First-principles data

Q: What does DFT-r2SCAN give for Mn4GeSi3 in P21?
A: The rigidity modulus is 99 GPa and the E is 248 GPa.

Task: estimate the DFT-r2SCAN result for palladium beryllium silicide (Pd2BeSi) in P21.
Answer: B_0 179 GPa

Q: What does DFT-r2SCAN give for BeAl2SiN4 in Pc?
A: The net magnetization is 0.0 Bohr magnetons per atom.

Q: What does DFT-r2SCAN give for holmium beryllium aluminum boride (Ho2BeAl2B7) in Amm2?
A: The atomic volume is 10 Å³ per atom.

Task: estimate the r2SCAN+rVV10 result for Ba4AgHgGeAs in P4/mmm.
Answer: rigidity modulus 22 GPa and E 54 GPa

Task: estimate the DFT-r2SCAN result for vanadium tungsten oxide (VWO4) in C2/m.
Answer: net magnetization 0.3 Bohr magnetons per atom

Q: What does DFT-r2SCAN give for a (041) slab of dysprosium aluminum boride (DyAlB4) in Pbam?
A: The work function is 4.0 eV.

Task: estimate the r2SCAN+rVV10 result for a (021) slab of Cd5P2I4 in C222.
Answer: specific surface energy 0.4 J/m2

Q: What does DFT-r2SCAN give for titanium molybdenum carbide (TiMoC2) in P63/mmc?
A: The mass per unit volume is 6.87 g/cm³, the energy relative to competing phases is 10 meV/atom, the atomization energy per atom is 7.00 eV/atom and the density of states at the Fermi energy is 0.18 per eV per atom.

Task: estimate the r2SCANh result for hafnium niobium oxide (HfNb4O8) in Cmce.
Answer: formation enthalpy -2.9 eV/atom

Q: What does DFT-PBEsol give for a (100) slab of Sc4SiPS2 in I4/mmm?
A: The work function is 3.9 eV.

Task: estimate the DFT-r2SCAN result for sodium lithium arsenide (NaLi2As) in Pnma.
Answer: mass per unit volume 2.37 g/cm³ and atomization energy per atom 2.47 eV/atom

Q: What does G0W0 with spin-orbit coupling give for K4In3AlP4 in Pm?
A: The calculated energy band gap is 1.5 eV.

Task: estimate the DFT-r2SCAN result for Bi2ZrO4Cl2 in I4/mmm.
Answer: calculated E_g^dir 3.50 eV

Task: estimate the DFT-r2SCAN result for Li3Rh2Ge in P-3m1.
Answer: formation enthalpy -0.4 eV/atom

Q: What does r2SCAN+U give for LiNbO3-type magnesium titanate in R3c?
A: The rigidity modulus is 93 GPa and the E is 238 GPa.

Task: estimate the DFT-PBEsol result for a (010) slab of francium zirconium oxide (Fr2ZrO3) in Cmce.
Answer: specific surface energy 0.1 J/m2

Q: What does DFT-r2SCAN give for the (001) surface of CuAl3Sb2Te2 in P-4m2 (remark: may be polar)?
A: The specific surface energy is 1.0 J/m2.

Task: estimate the phonons at Γ and the response to a field (r2SCAN) result for LiHf2Co2CuSn2 in R3m (temperature: 300, bands: hse06, carriers: holes, doping: 19).
Answer: low-frequency dielectric constant used as input to AMSET 42.8 and effective POP energy 26 meV

Task: estimate the DFT-r2SCAN result for lithium silver scandium sulfide (LiAg3Sc4S8) in R-3m.
Answer: net magnetization 0.0 Bohr magnetons per atom

Task: estimate the r2SCAN+U result for gadolinium nickel oxide (GdNi2O4) in P21/c.
Answer: atomic volume 10 Å³ per atom

Task: estimate the r2SCAN with the gap of HSE06, with independent particles result for Ni2MnS3 in R3m.
Answer: film extinction coefficient at 193 nm 1.36 and index of refraction of the film at 193 nm 2.35

Q: What does r2SCAN, from the optical spectrum give for Nb2ON2F in I4/mmm?
A: The plasma frequency of the Drude term is 4.71 eV.

Q: What does PBE0 give for erbium rhenium oxide (ErReO5) in I-4 (remark: 4f levels left out)?
A: The calculated energy band gap is 5.1 eV.